Within r²SCAN, a Ca substitutional (CaTe) in Te (space group P3$_{1}$21) (with 5.56% calcium) is found to have a lattice parameter a of 4.546 Å, a unit-cell edge length c of 5.911 Å, an average of the 2 shortest interatomic distances from the doping site of 3.130 Å and a change in cell volume per atom of -2.441 %. A neutral Ga vacancy defect (VGa) (site 1 of 3) in Y$_{2}$ZnGa$_{3}$ (space group P3m1) (24 atoms per supercell) was studied in HISS, where its density of electronic states g(E) within roughly 0.4 eV on either side of the Fermi level equals 0.365 states/eV per atom. Within PET-OMat-S (machine-learned potential), neutral antisite Ni on the Ir sublattice (NiIr) in YScIrNi (space group F-43m) (32-site supercell, all Δμ = 0 relative to the elemental phases) is found to have an energy of formation of 1.10 eV. Within r2SCAN+rVV10, As incorporated on the Te sublattice (AsTe) (site 1 of 3) in WMoSTe$_{3}$ (space group Cm) (1 out of 12) (remark: doubtful) is found to have an energy of substitution of 0.77 eV. Cu (space group Fm-3m) was studied in r²SCAN, where its lattice parameter a equals 3.575 Å. In the lab, Cu (Fm-3m) shows a = 3.61 Å (cubic). Mg$_{2}$Cd$_{4}$Te$_{3}$Se$_{3}$ (space group P1) was studied in r²SCAN, where its CBM effective mass equals 0.14 mₑ. A neutral S vacancy defect (VS) (site 2 of 4) in Mg$_{3}$Pb$_{4}$S$_{7}$ (space group R-3m) (42-site supercell, all Δμ = 0 relative to the elemental phases) was studied in r²SCAN, where its energy of formation equals 2.03 eV. Within r²SCAN, Lu$_{2}$Sc$_{4}$Zn$_{5}$Si (space group C2/m) is found to have an enthalpy of formation of -0.45 eV atom⁻¹. The (11-20) facet of VMo$_{3}$Ga$_{2}$C$_{2}$ (space group P3m1) (t$_{film}$ = 4.5 Å) was studied in DFT-LDA (remark: doubtful: the average over energy may be far from the value at the Fermi level itself, and can even change the other way), where its density of electronic states g(E) within roughly 0.2 eV on either side of the Fermi level equals 0.812 states/eV per atom. The (11-20) facet of TiNbMo$_{4}$Ru$_{2}$ (space group R-3m) (t$_{film}$ = 4.4 Å) was studied in GGA-PBEsol, where its E$_{vac}$ − E$_{F}$ equals 4.49 eV. Within HISS, the (001) surface of ScGe2 (space group Cmcm) (7.6 Å film) is found to have an E$_{vac}$ − E$_{F}$ of 4.24 eV. The (001) facet of Nb$_{3}$Al$_{2}$C (space group P4$_{1}$32) (t$_{film}$ = 8.8 Å) was studied in r2SCAN+rVV10, where its specific surface energy equals 3.02 J m-2. Ti$_{3}$MoAl$_{2}$ (space group P-3m1) was studied in HSE (remark: doubtful: it includes the strain energy of another functional's geometry), where its enthalpy of formation equals -0.44 eV atom⁻¹. Ti substituting for Y in Y2ScAlN4 (space group C2/m) (1 in 8) was studied in r²SCAN, where its lattice parameter a equals 10.68 Å, its b lattice parameter equals 3.236 Å, its unit-cell edge length c equals 5.648 Å, its average of the 6 shortest interatomic distances from the doping site equals 2.174 Å and its change in cell volume per atom equals -1.981 %. Hg incorporated on the Ga sublattice (HgGa) (11-fold site) in Co$_{2}$Ga$_{3}$ (space group P-3m1) (with 11.1% mercury) was studied in r²SCAN, where its density of electronic states g(E) within roughly 0.4 eV on either side of the Fermi level equals 0.591 states/eV per atom, its spin polarization around the Fermi energy equals -34.88 %, its total spin magnetic moment of the cell equals 4.616 Bohr magnetons and its maximum site-projected spin moment equals 1.700 Bohr magnetons. K$_{2}$TeI$_{2}$Br$_{2}$ (space group Fmmm) was studied in PBEsol+D3, where its transverse elastic wave velocity in the polycrystal equals 1.288 km/s and its Debye temperature from elastic constants equals 128.6 K. Within HSE, Co incorporated on the Pd sublattice (CoPd) in RuPt$_{6}$Pd (space group P4/mmm) (1 out of 4) (remark: doubtful) is found to have a total spin magnetic moment of the cell of 7.434 Bohr magnetons. A neutral Rb vacancy in Rb2ScInBr6 (space group R-3) (30-atom cell) was studied in HSE, where its theoretical widest band gap in the vicinity of the Fermi level equals 2.319 eV, its theoretical electronic gap between occupied and empty levels equals 0.710 eV, its total spin magnetic moment of the cell equals 1 Bohr magnetons and its maximum site-projected spin moment equals 0.370 Bohr magnetons. Neutral antisite Bi on the In sublattice (BiIn) in RbInBiH (space group R3m) (32 atoms per supercell) was studied in r²SCAN, where its displacement d$_{max}$ of the most displaced host atom equals 0.216 Å. Within r²SCAN, W$_{4}$Ru$_{3}$Ni (space group Fmmm) is found to have a lattice parameter a of 5.484 Å, a b lattice parameter of 5.495 Å, a unit-cell edge length c of 15.27 Å, a mass per unit volume of 15.84 g/cm³, an average nearest-neighbor distance of 2.715 Å and a mean nearest-neighbour (NN) distance of nickel for a coordination number of 12 of 2.721 Å. Ca$_{2}$MgCoS$_{4}$ (space group Pmm2) was studied in GAM, where its density of electronic states g(E) within roughly 0.4 eV on either side of the Fermi level equals 0.506 states/eV per atom, its spin polarization around the Fermi energy equals -75.99 % and its maximum site-projected spin moment equals 1.912 Bohr magnetons. Within r²SCAN, ZrTi$_{2}$Co$_{3}$Cu$_{6}$ (space group Fmmm) is found to have a bulk modulus B of 176 GPa. Within HSEsol, D022 TiAl$_{3}$ is found to have a density of electronic states g(E) within roughly 0.4 eV on either side of the Fermi level of 0.326 states/eV per atom. Within r2SCAN+SOC, the (11-20) facet of Sc$_{4}$C$_{2}$SSe (space group P-6m2) (t$_{film}$ = 5.2 Å) (remark: doubtful: it includes the strain energy of another functional's geometry) is found to have a specific surface energy of 1.79 J m-2.